DFT results

r2SCAN+rVV10 with HSE06 band edges predicts that rhombohedral Al2O3(0001) on a rhombohedral RbHoS2(0001) substrate (remark: 4f levels left out) has a valence band discontinuity ΔEv (positive if higher in Al2O3) of -2.63 eV and a conduction band discontinuity ΔEc (positive if higher in Al2O3) of 2.41 eV.
r2SCAN+rVV10 with HSE06 band edges predicts that antifluorite Na2O(111) on an orthorhombic SrGd2O4(100) substrate, fit 2 (remark: 4f levels left out) has a valence band discontinuity ΔEv (positive if higher in Na2O) of -0.280 eV and a conduction band discontinuity ΔEc (positive if higher in Na2O) of -1.78 eV.
r2SCAN+rVV10 with HSE06 band edges gives C2/m SrBi2O4(100) on Fm-3m LiI(110) a valence band discontinuity ΔEv (positive if higher in SrBi2O4) of -0.920 eV and a conduction band discontinuity ΔEc (positive if higher in SrBi2O4) of -2.35 eV.
r2SCAN+rVV10 with HSE06 band edges gives trigonal MgBr2(0001) on a tetragonal InGaSb2(100) [zincblende (110)] substrate a valence band discontinuity ΔEv (positive if higher in MgBr2) of -3.47 eV and a conduction band discontinuity ΔEc (positive if higher in MgBr2) of 1.88 eV.
r2SCAN+rVV10 with HSE06 band edges gives Ia-3 La2O3(110) on I-42d CuBSe2(101) a valence band discontinuity ΔEv (positive if higher in La2O3) of -2.19 eV and a conduction band discontinuity ΔEc (positive if higher in La2O3) of 0.378 eV.
r2SCAN+rVV10 with HSE06 band edges gives hexagonal AlN(0001)A on a 4H SiC(0001)B substrate, fit 4 a valence band discontinuity ΔEv (positive if higher in AlN) of -1.02 eV and a conduction band discontinuity ΔEc (positive if higher in AlN) of 1.48 eV.
r2SCAN+rVV10 with HSE06 band edges gives Fm-3m NaCl(100) on Cc Ga2Se3(010), fit 2 a valence band discontinuity ΔEv (positive if higher in NaCl) of -2.80 eV and a conduction band discontinuity ΔEc (positive if higher in NaCl) of 1.83 eV.
r2SCAN+rVV10 with HSE06 band edges gives tetragonal SnO2(110) on a monoclinic Ag2SiS3(001) substrate a valence band discontinuity ΔEv (positive if higher in SnO2) of -2.48 eV and a conduction band discontinuity ΔEc (positive if higher in SnO2) of -2.14 eV.